Computed values

| compound | symmetry | case | functional | result |
|---|---|---|---|---|
| LaRu2BGe2 | P4/mmm, #123 | - | PET-OMAD-S (machine-learned potential) | C44 42.58 GPa; isotropic Poisson ratio (VRH) 0.289; speed of sound (longitudinal, polycrystalline) 5.288 km/s; S-wave velocity of the polycrystalline material 2.883 km/s; elastic-constant Debye temperature TD 379.4 K |
| B3PAsSb | P3m1, #156 | - | LAK | formation energy from the elements 0.05 eV/atom |
| intermetallic FePb2 | I4/mcm, #140 | - | r²SCAN | frequency of the lowest Γ-point optical mode (negative values denote imaginary frequencies) -31.96 1/cm |
| intermetallic CaZn2Sn | Fm-3m, #225 | - | BEEF-vdW | formation energy from the elements -0.24 eV/atom |
| Sr2MnSeO6 | I4/m, #87 | fixed Sr2MnTeO6 cell | r²SCAN | total magnetic moment per atom 0.30 μB per atom |
| Ga2InNSb2 | Cm, #8 | - | PET-OMAD-S (machine-learned potential) | V/N 23.1 Å^3/atom |
| scandium indium gallium nitride Sc2InGaN4 | Pm, #6 | - | RPA@r2SCAN | formation energy from the elements -1.00 eV/atom |
| intermetallic PtAgCu2 | Fm-3m, #225 | - | PBEsol+SOC | average DOS within approximately ±0.2 eV of the Fermi level 0.307 states/eV per atom |
| mercury hafnium chloride HgHfCl6 | R-3, #148 | under uniaxial strain of +1.5% in the [0001] direction | r2SCAN+D3(BJ)-ATM | frequency of the lowest Γ-point optical mode (negative values denote imaginary frequencies) 44.67 1/cm; ε∞ (isotropic average) 4.139; directionally averaged long-wavelength refractive index 2.035; double refraction (ne − no) 0.066 |
| hafnium boride HfB | Pnma, #62 | fixed TiB cell | DFT-LDA | average DOS within approximately ±0.2 eV of the Fermi level 0.499 states/eV per atom |
| Cu3TaS3Te | R3m | - | HSE | calculated minimum vertical band gap 3.054 eV |
| barium vanadium nitride BaVN3 | Cmcm, #63 | at 8 gigapascals | PET-MAD-S 1.6 (machine-learned potential) | frequency of the lowest Γ-point optical mode (negative values denote imaginary frequencies) -118.0 1/cm |